Computed values

HSE06 run on alpha-Ge, substitutional S impurity neighboring a substitutional Al impurity, at the measured lattice, charge 0, spin 1/2, about C3v symmetry, nucleus: S with 1 Al at 2.41 Å and 3 Ge at 2.51 to 2.52 Å, part of the defect, 2.51 Å from the atom with the most spin (remark: the cell is far too small for this state; sensitive to the k-mesh; the isotropic part lacks core polarization) finished: isotropic hyperfine parameter a for ³³S = 273 MHz, ³³S axial hyperfine coupling constant b (where A∥ = a + 2b) = 4.89 MHz
r2SCAN on HSE06 geometries run on monoclinic HfO2 (space group P21/c), S on O's site next to Si on Hf's site, charge -1, spin 1/2, on the O site with 4 Hf at a mean 2.20 Å, about C1 symmetry, nucleus: S with 1 Si at 2.26 Å and 3 Hf at 2.46 to 2.50 Å, part of the defect, 2.26 Å from the atom with the most spin (remark: this charge is never the stable one; the isotropic part lacks core polarization) finished: isotropic hyperfine parameter a for ³³S = 115 MHz, ³³S axial hyperfine coupling constant b (where A∥ = a + 2b) = 4.04 MHz
r2SCAN on HSE06 geometries run on low quartz (SiO2), Na at an interstitial site neighboring substitutional S on the O site, charge 0, spin 1/2, about C1 symmetry, nucleus: S with 2 Si at 2.06 to 2.24 Å and 1 Na at 2.69 Å, part of the defect, 2.24 Å from the atom with the most spin (remark: the isotropic part lacks core polarization) finished: isotropic hyperfine parameter a for ³³S = 13.7 MHz, ³³S axial hyperfine coupling constant b (where A∥ = a + 2b) = 2.60 MHz
DD-PBE0 on HSE06 geometries run on zinc-blende InP (space group F-43m), O on P's site next to S on P's site, charge +1, spin 1/2, about Cs symmetry, nucleus: S with 4 In at 2.63 to 2.72 Å, part of the defect, 2.72 Å from the atom with the most spin (remark: this charge is never the stable one; the isotropic part lacks core polarization) finished: isotropic hyperfine parameter a for ³³S = 15.7 MHz, ³³S axial hyperfine coupling constant b (where A∥ = a + 2b) = 2.01 MHz
r2SCAN on HSE06 geometries run on wurtzite ZnO (space group P6_3mc), substitutional S on the O site neighboring substitutional Cu on the Zn site, charge +2, spin 1/2, about C1 symmetry, nucleus: S with 1 O at 1.65 Å, 1 Cu at 2.18 Å and 2 Zn at 2.38 to 2.41 Å, part of the defect, 2.18 Å from the atom with the most spin (remark: the isotropic part lacks core polarization) finished: isotropic hyperfine parameter a for ³³S = 46.4 MHz, ³³S axial hyperfine coupling constant b (where A∥ = a + 2b) = 24.9 MHz
DD-PBE0 on HSE06 geometries run on wurtzite AlN (space group P63mc), S on N's site, charge 0, spin 1/2, about Cs symmetry, nucleus: S with 4 Al at 2.21 to 2.31 Å, part of the defect, 2.31 Å from the atom with the most spin (remark: the isotropic part lacks core polarization) finished: isotropic hyperfine parameter a for ³³S = -0.60 MHz, ³³S axial hyperfine coupling constant b (where A∥ = a + 2b) = 0.09 MHz
DD-PBE0 on HSE06 geometries run on 4H-SiC (space group P6_3mc), substitutional vanadium on the Si site neighboring substitutional S on the C site, 4H polytype, charge +2, spin 1/2, on the quasi-cubic site of C and the quasi-cubic site of Si, about Cs symmetry, nucleus: S with 3 Si at 2.19 to 2.20 Å and 1 V at 2.38 Å, part of the defect, 2.38 Å from the atom with the most spin (remark: the isotropic part lacks core polarization) finished: isotropic hyperfine parameter a for ³³S = -8.44 MHz, ³³S axial hyperfine coupling constant b (where A∥ = a + 2b) = -0.54 MHz